DFT results

According to scalar-relativistic r2SCAN, an isolated pair of neutral Mn and Hf atoms (lowest electronic state found, spin-unrestricted) has an excess of α over β electrons at an interatomic distance of 1.3 Å of 1, an excess of α over β electrons at an interatomic distance of 1.4 Å of 1 and an excess of α over β electrons at an interatomic distance of 1.5 Å of 1. According to ωB97M-V without VV10//ωB97X-D3(BJ), gaseous SiMe(OEt)2 (name: diethoxo(methyl)silicon) has a μ_tot of 1.51 D. According to HSE06, the Ta interstitial in 4H-silicon carbide (N↑ − N↓ equivalent to 1 μB at q = +2 and 0 μB at q = +1) (remark: such barriers missed their lab check, and real ones can be far lower) has a hole capture barrier from Marcus theory (initial charge state +1) of 1.42 eV. At the r2SCAN ΔSCF on r2SCAN+rVV10 geometries level, a C atom (bonded to 3 H and Al, and to Ti of the surface; one of 2 alike) of intact adsorbed AlMe3 on clean TiN(100) (adsorption density 0.86 nm⁻²) (remark: its lab check passed, but had no case like this; the hole is probably overscreened in this small cell) shows a C 1s binding energy (referenced to the Fermi level, calibrated to one measured line) of 284.45 eV. At the r2SCAN level, Ru at the coincidence-site interface formed by Cu(111) and 3C-SiC(-1-1-1) with C termination (areal solute density 1/0.72 nm⁻², commensurate 13:9 surface cells, θ = 13.9°, ε(SiC) = -1.4%, -1.4%) (remark: this method missed its lab check; an idealized interface, with no sites tried inside the SiC) shows a ΔW_sep per solute atom (Rice-Wang), solute on the Cu fracture surface, negative for embrittlement of 0.29 eV and a work of separation with solute minus that without, per area (solute on the Cu side of the fracture) of 0.06 J/m². At the transition-state theory on ωB97M-V//PBE0-D3(BJ) level, the gas-phase reaction SiPh(OMe)3 + HF → SiPhF(OMe)2 + MeOH (remark: not checked against measurements; the barrier from the reactants' complex may be much higher) shows a log10 k_eff (s⁻¹) per molecule at 100 Pa co-reactant pressure and 200 °C of -3.7, a log10 k_eff (s⁻¹) per molecule at 100 Pa co-reactant pressure and 300 °C of -2.7 and a log10 k_eff (s⁻¹) per molecule at 100 Pa co-reactant pressure and 400 °C of -2.0. According to LDA, aluminum- and gallium-doped Pca2_1 Hf0.5Zr0.5O2 with the two dopants on 6.25% and 6.25% of the cation sites respectively and 3.12% of the O sites vacant for charge compensation (zero stress, one Hf14Zr14Al2Ga2O62 special quasirandom structure (SQS)) has an average clamped static dielectric constant of 25.0, a κ along the long axis a (static, fixed strain) of 20.4, a clamped static relative permittivity along b of 25.2 and a low-frequency dielectric constant along [001], the polar axis, at constant strain of 29.4. According to r2SCAN+rVV10, the reaction Mg(C5H5)2(g) + H* → MgC5H5* + C5H6(g) (exchange with a surface group; the molecule's C atom bonds to the surface group's H atom, and the rest of the molecule stays on the surface) at a surface P atom on GaP(001)-(2×2), H-covered (each dimer carrying one hydrogen atom, supercell area 1.18 nm²) has a zero-point correction to E_a from the adsorbed state of -0.09 eV, a zero-point energy correction to the transition-state energy relative to the separated reactants of -0.10 eV, a ZPE correction to the adsorption energy of the unreacted adsorbed state of -0.01 eV and a zero-point energy correction to the reaction energy from the separated reactants to the separated products of 0.02 eV.